Computed values

* thermal ALD of Mo on Mo(110) in ABC cycles (A = MoHCp(CO)3, B = NH₃, C = H₂), doses: 10 Pa for 2 s then 100 Pa for 10 s then 100 Pa for 10 s, with 5 s purges: a mean-field microkinetic model on RPBE//rev-vdW-DF2 (worse than guessing on published processes) (remark: this model missed its lab check; the model has no sink for the precursor's carbon, so any that stays limits growth; no growth of Mo, with solid C favoured; that may be false, as this functional puts deposition too far uphill; not yet steady) net growth per cycle (GPC) of Mo at 100 °C 0.075 atoms/nm²